Calculated properties

Crystal, Symmetry, Method, Volume [Å³ per atom]
SrAcAl3O7, Cmm2, r2SCAN meta-GGA, 14.0
La₄Pd₂Ag₅, P2/m, r2SCAN meta-GGA, 25.0